DFT results

Crystal; Case; Theory; Shortest bond from adsorbate C to surface Ir [Å]
CO adsorbed on bare Ir(111); coverage 0.98 per nm², intact; RPBE; 1.85